We ran r2SCAN on TiCoGe [P-62m] (at a pressure of 5 GPa) and found that its cell volume per atom is 13.2 Å³/atom. When Mg2CrAsO6 [Cmcm] is calculated with PBE+U, the cell volume per atom is 13.6 Å³/atom.